Calculated properties

We ran r²SCAN on sodium thallide (No. 227) and found that its magnetization M is 0.00 μB/atom.
When Mo₇HfCr₈F₄₈ (No. 148) is calculated with r²SCAN+U (remark: the magnetic order is undecided), the magnetization M is 0.06 μB/atom.
We ran r²SCAN on Ba2Pd3 (Cmce) and found that its magnetization M is 0.00 μB/atom.
When AlYSe₃ (No. 6) is calculated with rev-vdW-DF2, the magnetization M is 0.00 μB/atom.
When Rh₃Gd (No. 221) is calculated with r²SCAN (remark: the magnetic order is undecided), the magnetization M is 1.75 μB/atom.
We ran r²SCAN+rVV10 on MgBF₅ (No. 15) and found that its magnetization M is 0.00 μB/atom.
We ran vdW-DF3-opt2 on In3Se4 (R-3m) and found that its magnetization M is 0.00 μB/atom.
When Mo₇OsSe₁₆ (No. 8) is calculated with optB88-vdW, the magnetization M is 0.00 μB/atom.
When Na2SrMnV2O8 (P21/c) is calculated with r²SCAN+U (remark: the magnetic order is undecided), the magnetization M is 0.36 μB/atom.
We ran r²SCAN on Al₄GaCu₇ (No. 12) and found that its magnetization M is 0.00 μB/atom.
We ran r²SCAN+D4 on AlGa₃Se₄ (No. 186) and found that its magnetization M is 0.00 μB/atom.
When YAlC (Cmcm) is calculated with vdW-DF3-opt2, the magnetization M is 0.00 μB/atom.
When hcp Zn (P63/mmc) is calculated with r²SCAN, the magnetization M is 0.00 μB/atom.
When As₂SO₆ (No. 18) is calculated with r²SCAN+rVV10, the magnetization M is 0.00 μB/atom.
We ran r²SCAN on Ir₅Ru (No. 65) and found that its magnetization M is 0.00 μB/atom.
We ran r²SCAN+rVV10 on UPr₃N₄ (No. 13) (remark: 4f moments left out) and found that its magnetization M is 0.00 μB/atom.
We ran r²SCAN on IrErP (No. 109) (remark: 4f moments left out) and found that its magnetization M is 0.00 μB/atom.
We ran r²SCAN on PtCs (No. 194) and found that its magnetization M is 0.09 μB/atom.
We ran r²SCAN+U on magnesium dimolybdate (No. 14) and found that its magnetization M is 0.00 μB/atom.
When ZnLa₂BaS₅ (No. 140) is calculated with r²SCAN, the magnetization M is 0.00 μB/atom.
We ran r²SCAN on GaGe (No. 216) and found that its magnetization M is 0.00 μB/atom.
When Ge₂Se₃ (No. 166) is calculated with HSE06+D3, the magnetization M is 0.00 μB/atom.
We ran r²SCAN on Ca2Al2Sn2O9 (Pbcn) and found that its magnetization M is 0.00 μB/atom.
We ran r²SCAN+U+rVV10 on InCrTeO6 (P-31c) and found that its magnetization M is 0.00 μB/atom.
We ran r²SCAN on SnGaNi (No. 64) and found that its magnetization M is 0.00 μB/atom.
When Ti₄AlTe₈ (No. 216) is calculated with r²SCAN+rVV10, the magnetization M is 0.00 μB/atom.
We ran r²SCANh on Cu₁₆TlB₁₅Se₃₂ (No. 82) and found that its magnetization M is 0.00 μB/atom.
When GaSe₂ (No. 2) is calculated with r²SCAN+rVV10, the magnetization M is 0.00 μB/atom.
When gold(I) oxide in the cuprite structure is calculated with r²SCAN, the magnetization M is 0.00 μB/atom.
We ran r²SCAN on Rh₂GeAs (No. 26) and found that its magnetization M is 0.00 μB/atom.
When CuIn3Sb2Te2 (Fmm2) is calculated with HSE06+D3, the magnetization M is 0.00 μB/atom.
We ran r²SCAN+rVV10 on Cu₂SiSe₂S (No. 44) and found that its magnetization M is 0.00 μB/atom.